LDA gives gold indium oxide (AuInO$_2$) (R$\bar{3}$m) an incompressibility of 148 GPa.
MACE-MPA-0 (machine-learned potential) predicts that ordered Ta$_{0.5}$Nb$_{0.5}$N (Amm2) has an incompressibility of 343 GPa.